DFT results

With r2SCAN, we obtain for ordered MgIn1.75Al0.25 (P-3m1) an imaginary part of the dielectric constant due to interband transitions at 3 eV of 6.5 and an imaginary part of the dielectric constant due to interband transitions at 5 eV of 1.1.
Calculations on Cs2RbSeF (P4/mmm) with r²SCAN+rVV10 yield an E_above_hull of 27 meV/atom, a cohesive energy of the solid of 3.13 eV atom⁻¹ and a D_calc of 4.37 g cm⁻³.
With r2SCAN, we obtain for TiTaP (Pnma) a N(EF) of 0.47 per eV per atom.
With r2SCAN, we obtain for Ni14GeSb (P4/mmm) a DOS at EF with SOC of 1.04 per eV per atom.
With r²SCAN+rVV10, we obtain for CsCl4F (C2/m) a mean Cs Bader volume of 37.6 Å³, a mean Cl Bader volume of 29.2 Å³ and a mean F Bader volume of 16.0 Å³.
With r2SCAN, we obtain for Ir2TiAl (I4/mmm) a colour parameter L* of 76, a CIELAB a* of -1, a CIELAB b* of -6 and a C* of 6.
Calculations on Pd3Pt (Pmm2) with r2SCAN yield an unsigned on-site spin magnetic moment (Pd, w/ SOC) of 0.32 μB, an unsigned on-site spin magnetic moment (Pt, w/ SOC) of 0.31 μB and a net spin magnetic moment including spin–orbit interaction of 1.22 μB per formula unit.
Calculations on La4AgIn (P4/mmm) with r2SCAN yield a ρλ product along the least favorable axis of 107 ×10⁻¹⁶ Ω m².
With r2SCAN, we obtain for Na3PaS4 (P2/c) an E_above_hull of 0.0 meV/atom, a cohesive energy of the solid of 4.38 eV atom⁻¹, a D_calc of 3.85 g cm⁻³ and an E_form (SOC) of -1.708 eV atom⁻¹.
Calculations on RbYMnSe3 (Cmcm) with r²SCAN+rVV10 yield a nearest-neighbour Mn–Se distance of 2.48 Å, a nearest-neighbour Y–Se distance of 2.87 Å and a nearest-neighbour Rb–Se distance of 3.44 Å.
Calculations on Fr2KMo3F12 (R-3m) with r²SCAN+U yield a valence band edge splitting ΔEv between spin channels of 0.32 eV and a conduction band edge splitting ΔEc between spin channels of 0.12 eV.
Calculations on La2RhAu (Amm2) with r2SCAN yield a ρλ product along the least favorable axis of 21.8 ×10⁻¹⁶ Ω m².